Crystal & Symmetry & Functional & Remark & net spin moment [Bohr magnetons per atom] \\
\hline
CaY2O4 & Pnma & r²SCAN & - & 0.0 \\
AuSc₁₇Ga₆O₃₆ & P1 & HSE06 & - & 0.0 \\
TaAlSi₃₈C₄₀ & Pmm2 & r2SCAN+rVV10 & - & 0.0 \\
TiNiSn (titanium nickel stannide) & F4̄3m & LAK & - & 0.0 \\
Sr4Ti5O14 & C2/m & r2SCAN+U & - & 0.0 \\
Al₂SnS₄ & I4 & r2SCAN+rVV10 & - & 0.0 \\
HfTiO₄ (hafnium titanate) & P2₁2₁2 & r²SCAN & - & 0.0 \\
CoRuAu & P3m1 & r²SCAN & the magnetic order is undecided & 0.6 \\
Cs₆TaO₄ & C222₁ & r2SCAN+rVV10 & the magnetic order is undecided & 0.1 \\
Sc₄Zr₃O₁₂ (scandium zirconate) & P1̄ & r²SCAN & - & 0.0 \\
Zn18Ga3Al20As19S20 & Cm & r2SCANh & - & 0.0 \\
AuInO₂ & R3̄m & r2SCAN+rVV10 & - & 0.0 \\
Zr7VFeNi7As8 & Pm & PBEsol & the magnetic order is undecided & 0.0 \\
Hf2Ta2C3 & C2/m & r²SCAN & - & 0.0 \\
Tl2InAlP4 & I-4 & r²SCAN & - & 0.0 \\
AgNbO₃ (silver metaniobate) & R3̄ & r2SCAN+rVV10 & - & 0.0 \\
RbTi₄GeO₂Te₂ & P4/mmm & r²SCAN & - & 0.0 \\
Sc8ThN9 & P-31m & r²SCAN & - & 0.0 \\
Ni₉Zn₂Al₇ & P3̄1m & r²SCAN & - & 0.0 \\
TiTe₂ (titanium(IV) telluride) & R3m & r2SCAN+D4 & - & 0.0 \\
kotulskite (palladium monotelluride) & - & PBEsol & - & 0.0 \\
Li₂Hf₃N₄ & P6₃/mmc & r²SCAN & - & 0.0 \\
BaAc₂O₄ & Pnma & r²SCAN & - & 0.0 \\
CrV₄MoO₉ & P3̄ & HSE06 & - & 0.0 \\
GdGa₁₅As₁₆ & I4̄3m & r²SCAN & the magnetic order is undecided & 0.2 \\
3R-copper aluminum dioxide & - & r²SCAN & - & 0.0 \\
Cd₅I₈ & P2/m & r2SCAN+rVV10 & - & 0.0 \\
BaSrCuH4F & Ama2 & r2SCAN+rVV10 & - & 0.0 \\
Ba₄Ti₃O₁₀ & C2/c & r²SCAN & - & 0.0 \\
PtSn₁₂Ge₁₁O₄₈ & Cmmm & B3LYP & - & 0.0 \\
Si11C13 & Cm & HSE06 & - & 0.0 \\
InGaSb₂ & Pmc2₁ & r2SCAN+rVV10 & - & 0.0 \\